According to r2SCANh, rhombohedral AgSn2Se2I (R3m) has a theoretical smallest valence-to-conduction band separation at the same k-point of 1.87 eV and a density ρ of 5.61 g/cm^3.
According to r2SCAN, orthorhombic ZnICl (I2_12_12_1) has an E_form of -1.03 eV atom⁻¹.
According to r2SCAN, cubic lutetium hexaboride (LuB6) (Pm-3m) has an E_form of -0.34 eV atom⁻¹.
According to r2SCAN+rVV10, In2NbS2 (R3m) has a width of the transparency window above the lowest plasmon of 0.00 eV, a spectral width of the hyperbolic region of 0.83 eV, a chroma C* of 13, a L* colour parameter of 76, a redness (a*) of 13 and a b* (yellowness/blueness) of 4.
According to r2SCAN, for the best-conducting or the mean polarisation, tetragonal MgAu2Sn2 (P-4m2) has a first plasmon energy E_p (best-conducting or mean polarisation) of 8.26 eV.
At the r2SCAN level, cubic LaAc3Ni (Pm-3m) shows a net magnetization of 0.00 Bohr magnetons per atom.
At the derived from a calculation of masses (PBEsol's bands fitted to HSE06's, with spin-orbit coupling) level, TlBr (Cmcm) shows a limited electron m*_DOS (HSE06) of 0.52 m_0.
At the r2SCAN+rVV10 level, orthorhombic KZnInCl4 (Pnma) shows an E_form of -1.58 eV atom⁻¹.
According to a learned potential, Reuss's bound at 300 K, on a structure that the potential relaxed and DFT didn't, orthorhombic TaIrSi (Pnma) has a MLIP-predicted bulk modulus (Reuss average) at 300 K of 265.2 GPa.
According to r2SCAN, CsZnSb (P63/mmc) has a net magnetization of 0.00 Bohr magnetons per atom.
At the DD-r2SCANH with spin-orbit coupling level, Cs2CaSnO4 (P2/c) shows a theoretical energy band gap of 5.11 eV.
According to PET-MAD, harmonic (on a structure that the potential relaxed and DFT didn't), SrAuGe (P-6m2) has a wavenumber of the lowest-lying q = 0 optical phonon computed with an ML potential (negative for an unstable mode) of 93 cm^-1, a highest Γ-point phonon frequency without LO-TO splitting (machine-learning potential) of 175 cm^-1, a minimum phonon frequency over cell-doubling q-points with a machine-learned interatomic potential (negative values denote imaginary frequencies) of 54 cm^-1, a largest imaginary phonon frequency from a machine-learning potential (given as negative, 0 if none) of 0 cm^-1, a MLIP maximum phonon frequency of 195 cm^-1 and an average phonon frequency from a machine-learning interatomic potential of 107 cm^-1.
At the r2SCAN level, La2Ni2Sn (Immm) shows a density ρ of 7.67 g/cm^3, a decomposition energy (negative if stable) of 46 meV per atom, an E_coh per atom of 4.62 eV atom⁻¹ and a density of states at the Fermi level of 0.45 per eV per atom.
At the r2SCAN level, orthorhombic MoAl3B8 (Cmmm) shows an average volume per atom of 8.5 Å³ per atom.
At the r2SCAN level, orthorhombic lithium metathiogermanate (Li2GeS3) (Cmc2_1) shows a net magnetization of 0.00 Bohr magnetons per atom.
At the r2SCAN level, wurtzite AlN (P63mc) shows a lattice thermal conductivity anisotropy κ_max/κ_min at 300 K (r2SCAN) of 1.1, a lattice thermal conductivity along the least conductive direction at 300 K (r2SCAN) of 311.96 W/mK, a mean phonon Γ/ω at 300 K (r2SCAN BTE) of 0.2 %, a highest principal lattice thermal conductivity (LTC) at 300 K from an r2SCAN phonon BTE calculation of 349.64 W/mK, a phonon MFP at 50% of cumulative κ_L at 300 K from the Boltzmann transport equation with r2SCAN of 272.6 nm and an isotopically pure average lattice thermal conductivity at 300 K (r2SCAN, BTE) of 337.40 W/mK.
At the HSE06 with spin-orbit coupling where it matters level, rhombohedral rubidium dichloroiodate (RbICl2) (R-3m) (carriers: both) shows an effective mass of electrons of 1.02 m_0.
At the r2SCAN+rVV10 level, Tl18VO4(PO4)5 (P3) shows a pressure derivative of the average refractive index (dn/dP) of 87.19 10⁻³ per GPa, a maximum stress-optic coefficient of 32.46 per TPa, a largest longitudinal-mode acousto-optic figure of merit of 268.7 10⁻¹⁵ s³/kg and a maximum n⁷p²/(ρv) for Brillouin scattering of 2143.8 10⁻⁹ m² s/kg.
According to PBE, trigonal YBeI (P-3m1) has a net magnetization of 0.07 Bohr magnetons per atom.
According to PET-OMat, Reuss's bound at 300 K (on a structure that the potential relaxed and DFT didn't), tetragonal YCoC (P4_2/mmc) has a MLIP-predicted bulk modulus (Reuss average) at 300 K of 138 GPa.
According to the RPA on formation and cohesion (on PBEsol's orbitals), hexagonal BaMg5 (P6/mmm) has a ΔE_f^RPA of -0.08 eV atom⁻¹ and a RPA cohesive energy of 1.52 eV atom⁻¹.
At the r2SCAN+rVV10 level, tetragonal Cs2RbKCl4 (P4/mmm) shows a net magnetization of 0.00 Bohr magnetons per atom.
At the r2SCAN+rVV10 level, cubic sodium tetrathiophosphate shows a density ρ of 2.29 g/cm^3, a decomposition energy (negative if stable) of 6 meV per atom and an E_coh per atom of 3.46 eV atom⁻¹. Experiment gives Na3PS4 (I-43m) a density of 2.2 g/cm³ (cubic, approximate value).
According to HSE06, rhombohedral NaTlSe2 (R-3m) has a theoretical smallest valence-to-conduction band separation at the same k-point of 0.91 eV.